Formula	Space group	Functional	Remark	Energy of formation [eV per atom]
tetragonal Ni3Pt4Cu	I4/mmm	BEEF-vdW	-	-0.10
triclinic C54H58Ge2	P-1	PET-OMAD-S+D3(BJ) (machine-learned potential)	-	-0.03
CuAuBiSn2	P3m1	hybrid DFT (HSE06)	-	0.06
tetragonal Au2PtTi3	P4/mmm	DFT-PBEsol	-	-0.50
monoclinic BaAsTe2F	C2/m	r2SCAN+D3(BJ)	-	-1.63
tetragonal LaNaK2F6	P4/mbm	DFT-PBEsol	-	-3.22
triclinic Au2SnCl8	P-1	rev-vdW-DF2	-	-0.58
Ba4Sb2S	I4/mmm	PET-MAD-S 1.6 (machine-learned potential)	-	-1.54
trigonal RuTa2Hf3N6	P3m1	SevenNet-l3i5 (machine-learned potential)	-	-1.11
monoclinic Cu2NiTi	P2_1/m	DFT (LDA)	doubtful: it includes the strain energy of another functional's geometry	-0.15
tetragonal Pt2HfY	P4/mmm	SCAN+rVV10	-	-1.35
CHN	I4mm	optB88-vdW	-	0.24